Ga2Al2SnO8 [No. 12] | PBEsol | cell volume per atom: 11.2 Å3/atom